Compound & Symmetry & System & Theory & Total EPC strength λ & Electron MFP at 300 K [nm] \\
\hline
AgCaPd & Imma, No. 74 & on the lattice of CaPdCu & r²SCAN & 0.120 & 28.12 \\
CuLa$_{2}$Ni$_{2}$ & Immm, No. 71 & - & r²SCAN & 0.902 & 1.922 \\